Crystal; Symmetry; Method; Calculated bandgap energy [eV]
tetragonal LaY4In5; P4/mmm; HSE; 0.00